Computed values

Q: What does PBEsol give for Au₄AgIn in C2/m?
A: The formation energy from the elements is -0.11 eV per atom.

Task: estimate the HSE06 result for CaNi₄AsP₂ in P4/mmm.
Answer: formation energy from the elements -0.65 eV per atom

Task: estimate the PBEsol result for KLaO₂ in P6₃/mmc.
Answer: formation energy from the elements -2.72 eV per atom

Q: What does HSE06 give for Au₂Ag₂In₃Sn₅ in Fmm2?
A: The formation energy from the elements is -0.05 eV per atom.